DFT results

ZrWS2Te2 (P3m1)
functional: rVV10
C33: 46.62 GPa
C44: 7.88 GPa
VRH Poisson's ratio: 0.387